Simulation summary

compound  space group  theory  result
Mg6GaSn  P4/mmm  HSE03  volume per atom 21.4 A^3/atom
Nb5Fe  P4/mmm  MACE-MPA-0 (machine-learned potential)  K_0 186 GPa